With transition-state theory on rev-vdW-DF2//r2SCAN+rVV10, we obtain for the ligand transfer O* + COF2 → O-COF* + F*, which hands F to a top Zn atom (originally bonded to 3 O) on pristine wurtzite ZnO(10-10) (1.34 nm² surface cell) (remark: not checked against measurements) a log10 of the kinetic constant in s⁻¹ for the adsorbed molecule passing over the barrier at 150 °C of 10.8, a log10 of the kinetic constant in s⁻¹ for the adsorbed molecule passing over the barrier at 250 °C of 11.1 and a log10 of the kinetic constant in s⁻¹ for the adsorbed molecule passing over the barrier at 350 °C of 11.3.
Calculations on the reaction O-H* + MoCl5 → O-MoCl4* + HCl at a full inhibitor layer of phenol (bound by phenol + OH* → C6H5O* + H2O; 3.6 per nm²), less one molecule per cell, on amorphous Al$_2$O$_3$ with 7.2×10¹⁴ OH/cm² (lateral cell area 1.11 nm², under 10 Pa of gas) with transition-state theory on HSE06-D3(BJ)//r2SCAN+rVV10 (remark: not checked against measurements; one patch of a glass that a learned potential made; the slab has a lower form; with estimated vibrations) yield a log10 of the surface reaction rate constant relative to the adsorbed state, k in s⁻¹, T = 400 °C of 4.7.
With PBE0-D3(BJ), we obtain for the gas-phase reaction SnCl → Sn + Cl (remark: spin-orbit coupling is treated only roughly) a bond dissociation enthalpy at 298 K of 366.0 kJ/mol and a ΔS of reaction at T = 298 K and p = 1 bar of 80 J/(mol K).
Calculations on the dissociation step *RhCl(CO)$_2$ → *RhCl(CO) + *CO on O/Rh(111) with 9.9 O atoms per nm² already on the surface (surface cell area 1.01 nm²) with harmonic transition-state theory on rev-vdW-DF2 (remark: this method missed its lab check on clean surfaces' barriers; the layer rearranges into a higher form than its reference, and a lower one may exist; the search may have missed a lower arrangement of the layer; the barrier may be far too high, as the top wasn't joined to the reactant; no saddle, as the path falls straight to the products; may be too fast, as any rise to the separated fragments isn't counted) yield a log10 of the rate constant of the forward reaction in s⁻¹ at 200 °C of 1.6, a log10 of the rate constant of the forward reaction in s⁻¹ at 300 °C of 3.4, a log10 of the rate constant of the forward reaction in s⁻¹ at 400 °C of 4.8 and a log10(reaction probability per collision from the gas) at 300 °C, site blocking by the layer ignored of 0.0.
Calculations on the Va$_\text{Si}$-Ga$_\text{Si}$ complex in diamond cubic Si (charge -1, spin 1, about C3v symmetry, nucleus: Si with 4 Si at 2.35 to 2.37 Å, 2.37 Å from the atom with the most spin, mean of 6 alike) with DD-PBE0 on HSE06 geometries yield an atomic spin population (Voronoi partitioning) of 0.045 electrons.
Calculations on interstitial Co in MgO [Fm-3m] with r2SCAN with HSE06 band edges (remark: a lower state may be missing; less sure for a partly filled d or f shell; the host's gap may be too narrow) yield a transition level ε(+2/+1) measured from the VBM of 2.60 eV, a transition level ε(+2/+1) measured down from the CBM of 3.94 eV, a transition level ε(+1/0) measured from the VBM of 4.95 eV, a transition level ε(+1/0) measured down from the CBM of 1.59 eV, a transition level ε(0/-1) measured from the VBM of 6.26 eV and a transition level ε(0/-1) measured down from the CBM of 0.28 eV.
Calculations on nitrogen substituting for oxygen in amorphous InGaZnO$_4$ with a low density of 5.24 g/cm³ (oxygen position formerly bound to gallium (1.91 Å), zinc (1.95 Å) and indium (2.17 Å)) with HISS (remark: a learned potential made the glass; not checked against measurements, and a related check on crystals missed; a single hole may be bound too weakly; one site in one model) yield a correlation energy U including structural relaxation of 1.03 eV.
Calculations on one H sitting in an O vacancy of amorphous In-Ga oxide having In:Ga = 2:1 with HSE (remark: a learned potential made the glass; not checked against measurements) yield a standard deviation among sites of the energy per H to fill the vacancy from gaseous H$_2$, empty vacancy at q = 0, filled vacancy at q = +1, Fermi level at the conduction band edge of 0.22 eV and a standard deviation among sites of the energy per H to fill the vacancy from gaseous H$_2$, empty vacancy at q = +2, filled vacancy at q = +1, Fermi level at the conduction band edge of 0.52 eV.
With harmonic transition-state theory on RPBE//rev-vdW-DF2, we obtain for the reaction Ru(PhEt)* → Ru(cyclo[C(CHCH3)CHCHCHCHCH])* + H* on Ru(10-11) (PhEt: ethylbenzene) a log10 of the rate constant of the forward reaction in s⁻¹ at 200 °C of 5.5, a log10 of the rate constant of the forward reaction in s⁻¹ at 300 °C of 6.8, a log10 of the rate constant of the forward reaction in s⁻¹ at 400 °C of 7.7 and a log10 of the backward rate constant in site⁻¹ s⁻¹ at 300 °C and unit coverages of 5.7.
Calculations on the gas-phase dissociative electron attachment e⁻ + tBu-amd → (CH3)3CNCNC(CH3)3⁻ (as loosely held pieces) + CH3 (parent molecule: the neutral radical of the N,N'-di-tert-butylacetamidinato ligand) with r2SCAN-D4//ωB97X-D3(BJ) (remark: not checked against measurements) yield a 0 K thermochemical limit for the reaction of 0.63 eV.
Calculations on a Ga atom (neighbours O at 1.82, 1.87 and 1.88 Å; nearest metal Zn at 2.85 Å; 1.79 Å from the defect) with the most spin in its sphere at an O vacancy (charge +1; the missing O was bonded to 1 Ga and 2 Zn; nearest metals Zn at 1.4 Å, Ga at 1.8 Å, Zn at 3.0 Å, Zn at 3.3 Å and Ga at 3.4 Å) in gallium zinc oxide (amorphous, 1 Ga per 2 Zn) with r²SCAN (remark: not checked against measurements; a learned potential made the glass; this method's Ga and In couplings were 30 to 70% too small in two measured radicals; the isotropic part lacks core polarization; this form is never the stable one in HSE06) yield an isotropic average Tr(A)/3 of the ⁶⁹Ga hyperfine tensor of 1884 MHz, a smallest-magnitude principal component of the ⁶⁹Ga HFC tensor of 1813 MHz, a ⁶⁹Ga hyperfine coupling A$_{yy}$ (intermediate-magnitude principal value) of 1814 MHz and a principal value of A(⁶⁹Ga) with the largest magnitude of 2025 MHz.
With r²SCAN, we obtain for an ordered alloy with Sc on 1 of 8 Al sites in AlN [P63mc] (wurtzite structure, neutral Al7ScN8 cell of symmetry P3m1, in tension along [0001], other stresses relaxed) a lateral strain ε$_{lat}$ parallel to [2-1-10] at 15% axial extension of -2.0 %, a lateral strain ε$_{lat}$ parallel to [2-1-10] at 15.6% axial extension of -2.0 % and a lateral strain ε$_{lat}$ parallel to [2-1-10] at 16% axial extension of -2.0 %.
Calculations on the point defect Mo$_\text{i}$ in wurtzite BeO with DD-RSH-CAM (remark: a lower state may be missing; the carriers may be the host's own; a charge may not be stable; the guest may have taken a host atom's site; a further charge may be stable; this method missed its lab check) yield a highest stable defect charge state of 6 e.
With CCSD(T)//ωB97X-D3(BJ), we obtain for the gas-phase dissociative ionization e⁻ + TeH(NEtMe) → TeH + NEtMe⁺ (rearranged) + 2 e⁻ (remark: not checked against measurements) a 0 K thermochemical limit for the reaction of 6.91 eV.
With DD-PBE0 on HSE06 geometries, we obtain for the point defect H$_\text{i}$ in m-HfO$_2$ (charge 0, spin 1/2, about C1 symmetry, nucleus: H with 1 O at 1.80 Å and 2 Hf at 2.13 to 2.50 Å, part of the defect and with the most spin) (remark: this charge is never the stable one) an isotropic component of the ¹H hyperfine tensor of 1115 MHz, an electron–nuclear dipolar coupling A$_{dip}$ of ¹H (A∥ = A$_{iso}$ + 2A_dip) of 6.30 MHz and an atomic spin population (Voronoi partitioning) of 0.602 electrons.
With r²SCAN, we obtain for crystalline silicon (Fd-3m) with 9.2×10²⁰ cm⁻³ of gallium impurities occupying 1.85% of the lattice sites (periodically repeated neutral dopants, lattice constants fixed at the undoped r2SCAN values, no SOC) (remark: not checked against measurements) a Fermi level position below the valence band maximum of 0.289 eV and a conduction band minimum relative to the Fermi level of 0.964 eV.
With scalar-relativistic r2SCAN, we obtain for a pair of neutral Sn and Hg atoms in vacuum (lowest state found, a positive value means Hg is the positive end of the dipole) an electric dipole moment at an internuclear distance of 2.6 Å of 1.42 D.
With r²SCAN, we obtain for an O atom (bonded to 1 In, 1 Ga and 2 Zn; 2.79 Å from the defect) at interstitial H (charge +1; as a hydroxyl; nearest metals Zn at 2.3 Å, Zn at 2.3 Å, In at 2.6 Å, In at 2.9 Å and In at 3.0 Å) in amorphous 3:1:2 indium-gallium-zinc oxide (remark: not checked against measurements; a learned potential made the glass; without the cell's charged background, about 0.2 eV higher per unit of positive charge; with the core hole its sign may differ) a ΔE$_B$(O 1s, initial state) with respect to the pristine-film O average of 0.05 eV and a ΔE$_B$(O 1s, initial state) with respect to the same site in the defect-free cell of 0.12 eV.
With HSE06//r2SCAN+rVV10, we obtain for HF/β-Si$_3$N$_4$(10-10) (0.8 molecules nm⁻² adsorbed on the clean surface) (1.32 nm² surface cell) (remark: a rebuilt layer, which a real surface needn't reach) a highest occupied state of the slab's upper half relative to the vacuum level of -5.88 eV and a lowest empty level of the top half of the slab, measured from vacuum of -2.92 eV.
With PBE0-D3(BJ)//ωB97X-D3(BJ), we obtain for the gas-phase dissociative electron attachment e⁻ + Si(NMe2)3(OH) → Si(NMe2)2(OH)⁻ + NMe2 (remark: not checked against measurements) a 0 K thermochemical limit for the reaction of 3.08 eV.
With HISS, we obtain for the H$_\text{i}$-As$_\text{Si}$ complex in α-quartz SiO$_2$ [P3$_2$21, no. 154] (net spin moment: 1 μB for charge +1, 0 μB for charge 0, metastable defect configuration for charge 0) (remark: one charge is never the lowest (negative U); such values missed their lab check) a free-to-bound emission linewidth at 0 K (electron capture in charge state +1) of 0.69 eV and a luminescence band width at 0 K for capture of a hole by the defect with charge 0 of 0.59 eV.
Calculations on Hf(NMe2)4 adsorbed on hydroxylated hexagonal La2O3(0001), with 10.0 OH per nm² (molecular adsorption, coverage 0.83 nm⁻²) with rev-vdW-DF2//r2SCAN+rVV10 (remark: not checked against measurements; one of several forms of this termination; the surface is metastable, as it has a lower form) yield an adsorbate binding energy E$_b$ (more negative = stronger binding) of -1.70 eV.
Calculations on bond cleavage in adsorbed SiHN(C(CH$_3$)(NCH(CH$_3$)$_2$))(CH(CH$_3$)$_2$) yielding the adsorbates SiN(C(CH$_3$)(NCH(CH$_3$)$_2$))(CH(CH$_3$)$_2$) and H on CoSi$_2$(110) with mixed Co/Si termination with RPBE//rev-vdW-DF2 (remark: the saddle has no imaginary mode on a rigid slab; the surface itself rearranges) yield a reaction barrier measured from the adsorbed reactant of 0.10 eV.
Calculations on WF$_4$(ads) on Si-terminated WSi$_2$(112), tetragonal phase with rev-vdW-DF2 (remark: some starts fell apart, so it may be short-lived) yield a minimum adsorbate–surface W–Si distance of 2.52 Å, a minimum adsorbate–surface F–Si distance of 1.76 Å and a maximum W–F bond distance in the adsorbate of 2.26 Å.